## rock-salt lead monoselenide(001) slab [#225], 15.3 Å thick layer
r²SCAN results
IP: 4.49 eV

## RbNaF2 [P4/mmm], (110) surface, 13.2 Å film
PBEsol results
IP: 5.63 eV

## Bi2Sb2Te5Se(010) slab [#8], 6.4 Å thick layer
LDA results
IP: 4.95 eV

## hafnium(IV) oxide(001) slab [#61], 10.1 Å thick layer
PBE results
IP: 7.24 eV